Simulation summary

Crystal; Space group; Case; Functional; Remark; Result
gas-phase dissociative electron attachment e⁻ + Sn(tBu)(NMe2)2 → Sn(NMe2)2⁻ + tBu; -; -; PBE0-D3(BJ)//ωB97X-D3(BJ); not checked against measurements; thermochemical threshold energy at 0 K 0.03 eV
otherwise H-covered Si(001)-2×1; -; "band of the bend of SiH bonded to Cl and two Si (the higher in wavenumber of 2 such; one mode per cell) at the reacting site before the step Cl* + H* → HCl(g) (with both atoms from the first of two neighbouring top atoms that aren't dimerised (SiH-Cl and GeH-H); each site atom also has an outer H), 2.4 nm² cell"; rev-vdW-DF2; not checked against measurements; infrared intensity (per cell, field normal to the surface) 14 km/mol
iridium–gold neutral-atom pair in isolation; -; lowest state identified, atoms colliding head-on, vs. initial relative kinetic energy; scalar-relativistic LDA; "not checked against measurements; lacks spin-orbit coupling, which matters here"; "distance of closest approach (at 1 eV) 1.902 Å; distance of closest approach (at 3 eV) 1.835 Å; distance of closest approach (at 10 eV) 1.689 Å; distance of closest approach (at 30 eV) 1.499 Å; distance of closest approach (at 100 eV) 1.251 Å"
t-HfO2:Mg (P42/nmc) with 3.12% Mg on the cation sublattice and 1.56% charge-compensating V_O on the O sublattice; -; in-plane cell vectors of the polar phase's (001) plane scaled by +1% biaxial strain, own orientation of lowest energy, one special quasi-random Hf31MgO63 cell; LDA; "not checked against measurements; the tetragonal cell is distorted, and is tetragonal only on average"; "shortest edge of the pseudocubic cell 4.994 Å; middle edge of the pseudocubic cell 5.025 Å; longest edge of the pseudocubic cell 5.226 Å"
gas-phase negative ion formation via e⁻ + CuF(OH) → Cu(OH) + F⁻; -; -; r2SCAN-D4//ωB97X-D3(BJ); "not checked against measurements; the double hybrid and the other functionals disagree"; thermochemical threshold energy at 0 K 1.06 eV
HfO2 (polar orthorhombic Pca2₁) doped with Al on 6.25% of the cation sublattice and charge-balanced by vacancies on 1.56% of O sites; -; in-plane cell vectors of the polar phase's (001) plane scaled by +2% biaxial strain, own orientation of lowest energy, one special quasi-random Hf30Al2O63 cell; r2SCAN; not checked against measurements; "shortest edge of the pseudocubic cell 4.961 Å; middle edge of the pseudocubic cell 5.111 Å; longest edge of the pseudocubic cell 5.349 Å"
gas-phase reaction Hf2Cl8 → 2 HfCl4; -; -; r2SCAN-D4//PBE0-D3(BJ); not checked against measurements; dissociation enthalpy at 298 K 29.0 kJ/mol
clean GaP(001)-2×4 with mixed dimers; -; "reaction Ga(CH3)3(g) → Ga(CH3)2* + CH3* (dissociative adsorption; Ga(CH3)2 goes to the P atom and CH3 to the Ga atom) at the two atoms of one dimer (bare Ga and bare P), 2.36 nm² cell"; r2SCAN+rVV10; -; "length of the new Ga-P bond in the product 2.30 Å; length of the new C-Ga bond in the product 1.99 Å"
hydroxylated monoclinic HfO2(-111), with 2.3 terminal OH and 2.3 bridging OH per nm²; -; etch step *Hf + *OH + HBr(g) → *Hf-Br + H2O(g) (HBr turning OH into H2O), 1.31 nm² cell; r2SCAN+rVV10; -; length of the new Hf-Br bond in the product 2.65 Å
the reaction Ti(CH3)Cl3* + SiCl3* → Ti(CH3)Cl2* + SiCl4* on Si-terminated C54-TiSi2(111); -; -; harmonic transition-state theory on RPBE//rev-vdW-DF2; only an estimate, as no saddle converged; "log10 of the forward rate constant in s⁻¹ (200 °C, per site at unit coverages) -6.4; log10 of the forward rate constant in s⁻¹ (300 °C, per site at unit coverages) -3.1; log10 of the forward rate constant in s⁻¹ (400 °C, per site at unit coverages) -0.8"
diamond-cubic Ge; Fd-3m; Sb on Ge's site next to a vacancy of Ge, net spin 2 μB at charge -1 and 1 μB at charge -2; DD-r2SCAN; "the spin is unsure; depends on the cell's size; such barriers missed their lab check, and real ones can be far lower"; "Marcus capture barrier (electron capture at charge -1) 0.53 eV; Marcus capture barrier (hole capture at charge -2) 0.49 eV"
sinoite (Si2N2O); -; vacant nitrogen site, M_tot = 0 μ_B at q = +3, M_tot = 1 μ_B at q = +2; HSE06; "the same atoms are lower as another defect; one charge is never the lowest (negative U)"; "transition level above valence band (+3/+2) 0.88 eV; transition level below conduction band (+3/+2) 5.72 eV"
MoO3 (amorphous, OH: 4.1 nm⁻², Mo native oxide model) vs SiO2 (amorphous, OH: 4.1 nm⁻²); -; initial uptake of Mo(CO)6 with no inhibitor, precursor supplied at 10 Pa; transition-state theory on optB88-vdW//r2SCAN+rVV10 (no better than guessing on published processes); "r2SCAN+rVV10 missed its lab check on sticking probabilities; first steps on ideal surfaces, not a film's selectivity; one patch of a glass that a learned potential made; the slab has a lower form; this approach missed its lab check on selectivity; uptake on oxidised Mo is rough"; "log10 of the uptake rate on oxidised Mo over that on SiO2 (150 °C) -3.8; log10 of the uptake rate on oxidised Mo over that on SiO2 (250 °C) -3.0; log10 of the uptake rate on oxidised Mo over that on SiO2 (350 °C) -2.5"
reaction CH2CHCH2* + O* → CH2CCH2* + OH* on the Mo(111) surface; -; -; r2SCAN+rVV10//rev-vdW-DF2; the same calculation in rev-vdW-DF2 missed its lab check; activation barrier from the separately adsorbed reactants 1.25 eV
bixbyite In2O3; Ia-3; N migration by the interstitial mechanism, path: the lowest for long-range travel, charge +3; PBEsol; "a rival form or path lies close; not checked against measurements"; "migration volume (positive if pressure raises the barrier) -3.4 Å³; slope of the migration barrier with tensile biaxial strain in the (001) plane (minimum over orientations) 9 meV/%; slope of the migration barrier with tensile biaxial strain in the (001) plane (maximum over orientations) 47 meV/%; slope of the migration barrier with tensile strain under uniaxial stress along [110] (minimum over orientations) -38 meV/%; slope of the migration barrier with tensile strain under uniaxial stress along [110] (maximum over orientations) 67 meV/%"
clean Ru(0001); -; MoO2Br2 adsorbed, 1.01 nm² surface unit cell; r2SCAN+rVV10; the adsorbed molecule has a nearly broken bond; "shortest distance from the molecule's Mo to the surface's Ru 2.47 Å; shortest distance from the molecule's O to the surface's Ru 2.06 Å; shortest distance from the molecule's Br to the surface's Ru 2.62 Å; elongation of the molecule's most stretched Mo-Br bond on adsorption 21 %; net Bader charge of the adsorbed molecule -1.06 e"
α-cristobalite SiO2(101) with 4.9 single silanols per nm²; -; "O atom (in a molecule with no bond to the surface; bonded to H and C; accepting 2 H bonds from O, donating an H bond to O) of intact adsorbed EtOH, coverage 0.61 per nm²"; PBEsol ΔSCF on r2SCAN+rVV10 geometries; its lab check passed, but had no case like this; "core-level O 1s binding energy (from the vacuum level of the adsorbate-free surface, calibrated to one measured line) 538.97 eV; core-level O 1s binding-energy shift (relative to the substrate's own line) 1.03 eV"
amorphous indium zinc oxide with an atomic In:Zn ratio of 1:1; -; Zn atom (bonded to 4 O at 1.95 to 2.04 Å), quenched sample no. 3, free of defects; r2SCAN with semicore states; "such values missed their lab check; a learned potential made the glass"; quadrupole coupling C_Q of ⁶⁷Zn 16.8 MHz
gas-phase dissociative ionization e⁻ + AlCl2(OEt) → AlCl2⁺ + OEt + 2 e⁻; -; -; PBE0-D3(BJ)//ωB97X-D3(BJ); "not checked against measurements; a structure keeps a stray imaginary mode"; thermochemical threshold energy at 0 K 12.46 eV
Si-O hydrolysis step in acidic wet etching of SiO2 (modeled by the Si(OH)2F-OSiH3 cluster) with aqueous H3O⁺; -; with 2 extra explicit water molecules and 1 M etchant, via an associative route; PBE0-D3(BJ)/SMD//B3LYP-D4; "this method missed its lab check; probably too high, as the hydronium must stay beside the bond"; "Gibbs energy of the reactant complex relative to the separated reactants (25 °C) 16.7 kJ/mol; Gibbs energy of the first transition state relative to the separated reactants (Si-O forms and H transfer, 25 °C) 82.2 kJ/mol; Gibbs energy of the first intermediate relative to the separated reactants (adduct, 25 °C) 78.2 kJ/mol; Gibbs energy of the second intermediate relative to the separated reactants (adduct, 25 °C) 77.7 kJ/mol; Gibbs energy of the third transition state relative to the separated reactants (Si-O breaks, 25 °C) 79.0 kJ/mol; Gibbs energy of the product complex relative to the separated reactants (25 °C) 44.4 kJ/mol"
the gas-phase reaction Ir(hfac)(CO)2 → Ir(hfac)(CO) + CO; -; hfac: hexafluoroacetylacetonate; r2SCAN+rVV10//PBE0-D3(BJ); not checked against measurements; reaction enthalpy at 298 K 310.9 kJ/mol
amorphous SiOCN with 11% H (modelled as Si40O40N18C10H14); -; reaction Si-C + H2 → Si-H + H-C of one molecule with one Si-C bond, at one 1.84 Å bond picked as typical, with the attacked Si bonded to 1 O, 2 N and 1 C, and the leaving C to 2 H and 2 Si at angles of 106°, 113° and 114° to the bond; r2SCAN on r2SCAN+rVV10 geometries; "barely checked against measurements; the glass is a bond-switching model; other bonds change too; probably about 0.2 eV too low, to judge by coupled cluster on molecules"; "transition-state energy (relative to the free gas and the empty glass) 3.33 eV; activation barrier (from the molecule's lowest state beside the bond) 3.38 eV"
sodium–technetium neutral-atom pair in isolation; -; minimum-energy electronic state among those found; scalar-relativistic r2SCAN; -; "energy of the next electron configuration found above the lowest (1.3 Å apart) 0.01 eV; energy of the next electron configuration found above the lowest (1.4 Å apart) 0.22 eV; energy of the next electron configuration found above the lowest (1.5 Å apart) 0.45 eV; energy of the next electron configuration found above the lowest (1.6 Å apart) 0.26 eV; energy of the next electron configuration found above the lowest (1.8 Å apart) 0.41 eV; energy of the next electron configuration found above the lowest (2 Å apart) 0.50 eV"
shorted TiN/BaTiO3/TiN ferroelectric capacitor (tetragonal P4mm film, all layers (001)-oriented); -; 16 cation planes thick, ending in TiO2 below and BaO above, rock-salt TiN strained to fit the film, abrupt single-domain model, polarized toward the top interface, at the interface that the polarization points away from; r2SCAN+rVV10; "not checked against measurements; the electrode is strained by up to 6.1%"; "distance from the film's outermost cations to the electrode's first plane 2.20 Å; buckling of the electrode's first plane 0.21 Å; Bader charge of the nearer half of the electrode 2.24 e/nm²; mean Bader charge of the film's outermost O -1.28 e; greatest height of the film's O beyond its outermost cations 0.15 Å"
AlTi; P4/mmm; one B atom captured by the Ti monovacancy, relative to the vacancy-free host, B adjacent to 4 Ti and 8 Al, B2H6 as B source and H2 as by-product, pure Ti as reservoir for the removed Ti; PBEsol on rescaled r2SCAN geometries; "not checked against measurements; run without spin, though r2SCAN would give the crystal moments; it has a very soft mode at the vacancy, so its vibrations are rough"; solution energy (with zero-point energy from r2SCAN) 1.33 eV
PF3⁻ formation from Mo(CO)3(PF3) by gas-phase DEA with loss of neutral Mo(CO)3; -; -; r2SCAN-D4//ωB97X-D3(BJ); not checked against measurements; thermochemical threshold energy at 0 K 1.65 eV
freestanding Hf0.5Zr0.5O2 membrane with (010) faces and 6 cation layers, derived from the monoclinic P21/c polymorph; -; Hf and Zr ordered in alternating planes, 1 × (O → 2 F) per face per 27 Å² surface cell; r2SCAN+rVV10; not checked against measurements; "mean cation Bader charge in cation layer 1 (counted from the face with the higher vacuum level) 2.68 e; mean cation Bader charge in cation layer 2 (counted from the face with the higher vacuum level) 2.66 e; mean cation Bader charge in cation layer 3 (counted from the face with the higher vacuum level) 2.66 e; mean cation Bader charge in cation layer 4 (counted from the face with the higher vacuum level) 2.66 e; mean cation Bader charge in cation layer 5 (counted from the face with the higher vacuum level) 2.66 e; mean cation Bader charge in cation layer 6 (counted from the face with the higher vacuum level) 2.68 e"
gaseous SF; -; name: sulfur monofluoride; PBE0-D3(BJ)//ωB97X-D3(BJ); not checked against measurements; "vertical ionization energy 10.25 eV; vertical electron affinity 1.97 eV; anion vertical detachment energy 2.31 eV"
an extra In atom in hydrogenated amorphous silicon carbide (SiC:H) with 42% H; -; charge 0, mean over cells; r2SCAN; "not checked against measurements; the glass is a bond-switching model; charge or spin leaves the guest in some cells"; barrier to migrate 10 Å from its lowest site 1.91 eV
Li2RhGa; F-43m; -; RPBE + Boltzmann transport; the same calculation in r2SCAN missed its lab check; "electron mean free path at 295 K, as ρλ over the phonon-limited resistivity 11.5 nm; current-weighted electron mean free path at 295 K 12.0 nm"
a-InGaZnO4 at a low density of 4.75 g/cm³; -; "O atom (of those within 4 Å) whose 1s level changes most at an O vacancy holding one H (charge -1; with two electrons trapped on metals)"; LAK on r2SCAN geometries; "such values missed their lab check; a learned potential made the glass; some sites may ionize in a larger cell; some sites aren't minima in HSE06; some sites include a lasting rearrangement of the glass; most sites are probably less stable than at charge +1"; "size of the quadrupole coupling C_Q of ¹⁷O (mean over 24 sites) 3.94 MHz; size of the quadrupole coupling C_Q of ¹⁷O (lowest of 24 sites) 1.89 MHz; size of the quadrupole coupling C_Q of ¹⁷O (highest of 24 sites) 6.06 MHz; scatter (1σ) of the size of the quadrupole coupling C_Q of ¹⁷O (over 24 sites) 1.19 MHz; size of the quadrupole coupling C_Q of ¹⁷O (mean over the 3 sites where it's bonded to 1 Ga and 2 Zn) 4.57 MHz; size of the quadrupole coupling C_Q of ¹⁷O (mean over the 3 sites where it's bonded to 2 In and 1 Zn) 4.47 MHz"
isolated lead atom on a free-standing hexagonal BN monolayer with a quadruple vacancy, formed by removing one N atom and the three atoms bonded to it; -; -; r2SCAN+rVV10; this method missed its lab check; "binding energy (at its deepest site, against the free atom, positive if bound) 6.29 eV; energy relative to the free atom (at the transition state for passing through) -6.22 eV; energy relative to bulk Pb (at its deepest site) -3.19 eV; energy relative to bulk Pb (at the transition state for passing through) -3.12 eV; energy relative to an adatom on the pristine sheet (at its deepest site) -5.76 eV; energy relative to an adatom on the pristine sheet (at the transition state for passing through) -5.69 eV"